r2SCAN meta-GGA gives tetragonal InCo2Ti2 [P4/mbm, #127] a mass density of 7.41 g/cm^3, a formation energy ΔEcp relative to the most competing phases of 95 meV per atom, an E_coh of 4.50 eV atom⁻¹ and an electronic DOS g(EF) of 0.89 per eV per atom.
r²SCAN+U gives hexagonal GaIn2Fe3O9 [P6_3/mcm, #193] a magnetisation with non-collinear order allowed of 0.00 T and a net moment per magnetic atom from an unconstrained noncollinear calculation of 0.00 Bohr magnetons.
r2SCAN meta-GGA gives orthorhombic CoMnB2 [Pmma, #51] an E_f of -0.31 eV atom⁻¹.
r²SCAN+DMFT at 600 K with a fixed double counting, paramagnetic gives cubic ordered MnHg0.5Cd0.5 [Fm-3m, #225] (double counting: fixed, bands: r2scan, kelvin: 600) a DMFT gap in the paramagnetic phase of 0.0 eV, a largest PM-state long-lived site magnetic moment along one axis calculated with DMFT of 3.55 Bohr magnetons and a maximum DMFT instantaneous local moment √⟨m_z²⟩ of 3.66 Bohr magnetons.
r2SCAN meta-GGA predicts that monoclinic Bi3AgRhTiCa [Pm, #6] has a net magnetic moment μ of 0.00 μ_B/atom.
r²SCAN+rVV10 predicts that triclinic Fe2(S2)(SO4)2·22H2O [P-1, #2] has an E_f of -1.10 eV atom⁻¹.
rev-vdW-DF2 predicts that cubic Sn2K2Se3 [P2_13, #198] has an E_f of -0.84 eV atom⁻¹.
r²SCAN+rVV10 gives orthorhombic AlO4N [Pcca, #54] a volume per atom of 10.6 Å^3/atom.
r2SCAN meta-GGA gives K4Al14Sb9 [R3] a volume per atom of 29.0 Å^3/atom.
r²SCAN+U gives monoclinic CrMgP4O12 [C2/c, #15] (remark: the magnetic order is undecided) a largest site-resolved magnetic moment of 3.15 Bohr magnetons, a μ0M of 0.21 T and an E(lowest non-FM order) − E(FM) of 0.0 meV per magnetic atom.
r²SCAN+rVV10 gives triclinic ScHfC2N5 [P-1, #2] a volume per atom of 13.1 Å^3/atom.
r2SCAN meta-GGA gives monoclinic SnZrGe [P2_1/m, #11] an E_f of -0.48 eV atom⁻¹.
r²SCAN+U gives monoclinic VGaFe3O8 [Cm, #8] a theoretical smallest valence-to-conduction band separation at the same k-point of 1.60 eV.
PBEsol+DMFT at 600 K with a fixed double counting, paramagnetic predicts that orthorhombic Ga5Ru6Nb [Cmmm, #65] has a DMFT gap in the paramagnetic phase of 0.0 eV, a DMFT mass renormalization of 1.20, a DMFT-calculated electronic heat capacity coefficient per f.u. of 22.7 mJ/(mol K²), a maximum DMFT instantaneous local moment √⟨m_z²⟩ of 1.64 Bohr magnetons and a largest PM-state long-lived site magnetic moment along one axis calculated with DMFT of 0.10 Bohr magnetons.
r2SCAN meta-GGA gives Fe2Al2Si3 [P63/mmc] a mass density of 4.70 g/cm^3, a formation energy ΔEcp relative to the most competing phases of 153 meV per atom, an E_coh of 4.46 eV atom⁻¹ and an electronic DOS g(EF) of 0.39 per eV per atom.
r²SCAN+DMFT at 600 K, paramagnetic predicts that K3SrRhNb3O12 [Amm2] (double counting: following, bands: r2scan, kelvin: 600) has a DMFT gap in the paramagnetic phase of 0.0 eV, a DMFT mass renormalization of 1.39, a DMFT-calculated electronic heat capacity coefficient per f.u. of 10.2 mJ/(mol K²), a largest PM-state long-lived site magnetic moment along one axis calculated with DMFT of 0.33 Bohr magnetons and a maximum DMFT instantaneous local moment √⟨m_z²⟩ of 1.34 Bohr magnetons.